Simulation summary

## reaction PtCl2(CO)2* → PtCl2(CO)* + CO* on Si-terminated PtSi(011) (axes b < a < c) precovered with 5.7 Cl per nm², 1.58 nm² of surface per periodic cell
rev-vdW-DF2 results
remark: the saddle has no imaginary mode on a rigid slab; the surface itself rearranges; the layer rearranges into a higher form than its reference, and a lower one may exist
transition-state Pt–C bond length for the bond being broken: 2.81 Å
q_ads(TS), net Bader charge: -1.40 e
E_ZPE(TS) − E_ZPE(IS): -0.05 eV